DFT results

Compound & Case & Method & Remark & Calculated bandgap energy (counting any defect levels) [eV] \\
\hline
polar orthorhombic (Pca21) Hf0.5Zr0.5O2 with Ge on 6.25% of the cation sites & in-plane lattice fixed to the polar phase's (111) plane at +1% biaxial strain, most stable orientation of this phase, one Hf15Zr15Ge2O64 special quasirandom structure & DFT (LDA) & not checked against measurements & 3.76 \\